Simulation summary

crystal, symmetry, theory, result
Ni3BeAlSi, "Cmcm, orthorhombic", DFT-r2SCAN, formation energy -0.54 eV per atom
B19 AuCd, "Pmma, orthorhombic", DFT-r2SCAN, net magnetic moment 0.00 μB per atom